Simulation summary

crystal; system; method; remark; ΔΦ (vacuum level shift, no band bending) [eV]
β-Si3N4(0001) with OH at 6.0 × 10¹⁴ cm⁻² and NH at 6.0 × 10¹⁴ cm⁻²; ordered monolayer of the silanetriol C11H26O3Si (O-H* + R-Si(OH)3 → O-Si(OH)2R* + H2O, R = undecyl), packing density 4 molecules/nm², 2 per supercell; rev-vdW-DF2; "this kind of calculation missed its lab check; such changes were mostly too negative; the silanes aren't cross-linked"; -1.65